DFT results

When W2Sn2Se3Te5 (P3m1) is calculated with DFT (LDA) (remark: doubtful: it includes the strain energy of another functional's geometry), the formation energy per atom is -0.07 eV atom⁻¹.